According to PBEsol on r2SCAN geometries, Li substituting for Cu in amorphous Cu50Ta50 (avg. over sites) (remark: not checked against measurements; a learned potential made the glass; only 1 site gave a value; sites were chosen for an easy hop of the host's atom) has a migration barrier into a neighboring Cu vacancy of 0.60 eV.
At the PBEsol on r2SCAN geometries level, Sb substituting for Cu in amorphous Cu50Zr50 (avg. over sites) (remark: not checked against measurements; a learned potential made the glass; only 1 site gave a value; sites were chosen for an easy hop of the host's atom) shows a migration barrier into a neighboring Cu vacancy of 1.92 eV.